DFT results

α-AlLiO2, neutral Li vacancy, biaxially strained by -0.75% in the (0001) plane ({111} in cubic notation), cell of 28 atoms, elemental reference states | GGA-PBE (remark: doubtful: it includes the strain energy of another functional's geometry) | E_form: 4.81 eV
C16 FeZr2, neutral Fe vacancy, Zr-rich environment, 24 atoms per supercell | r²SCAN+SOC (remark: doubtful: it includes the strain energy of another functional's geometry) | E_form: 1.25 eV
alpha-Si3N4 [P31c], neutral N vacancy (site 1 of 4), 28-atom cell, N-rich | GGA-PBE | E_form: 5.36 eV
SnSi4C5 [I-4m2, no. 119], neutral C vacancy (site 1 of 3), 50 atoms per supercell, pure elements as reference | MACE-MPA-0 (machine-learned potential) | E_form: 3.34 eV
FeB-type TiSi, neutral Si vacancy, Ti-rich environment, 32 atoms per supercell | MACE-MPA-0 (machine-learned potential) | E_form: 0.75 eV
InNaOS [Pmm2, no. 25], neutral In antisite on the Na site, 32 atoms per supercell, pure elements as reference | GGA-PBE | E_form: 1.55 eV
Al4CuRu [P4/mmm, no. 123], neutral Al vacancy, 24 atoms per supercell, pure elements as reference | r²SCAN | E_form: 1.60 eV
zinc blende GeC [F-43m, no. 216], neutral interstitial C, C-rich environment, 54 atoms per supercell | GGA-PBE (remark: doubtful) | E_form: 6.19 eV
ZrTaC2 [R-3m], neutral Zr vacancy, 28-atom cell, from the pure elements | GGA-PBE (remark: doubtful: it includes the strain energy of another functional's geometry) | E_form: 6.03 eV
Ti3ZrSi3Ge [Pm, no. 6], neutral Ti vacancy (site 1 of 3), 32 atoms per supercell, pure elements as reference | GGA-PBEsol | E_form: 3.33 eV
AgI [I-4m2, no. 119], neutral Li at an interstitial site, 32-atom supercell at +3% equibiaxial strain parallel to (001), Ag-rich growth conditions | r²SCAN (remark: doubtful: it includes the strain energy of another functional's geometry) | E_form: -0.38 eV
SiC [I-4m2, no. 119], neutral C antisite on the Si site, 32-atom supercell at +1% equibiaxial strain parallel to (001), Si-rich growth conditions | SevenNet-l3i5+D3(BJ) (machine-learned potential) | E_form: 4.98 eV
TiAl2MgO6 [P-3m1, no. 164], neutral O vacancy (next to 1 Al), 40 atoms per supercell, pure elements as reference | r²SCAN | E_form: 5.83 eV
K2Se [I4/mmm], neutral K vacancy, under +1.5% of biaxial strain in the (001) plane, 24-atom cell, K-rich | GGA-PBEsol | E_form: 2.81 eV
Zr2S3Se [P3m1, no. 156], neutral S vacancy (site 3 of 3), 54 atoms per supercell, pure elements as reference | PBE+D3(BJ) (remark: doubtful) | E_form: 3.38 eV
MoWSe3Te [P3m1, no. 156], neutral W vacancy, 24 atoms per supercell, pure elements as reference | r²SCAN+D3(BJ) | E_form: 4.88 eV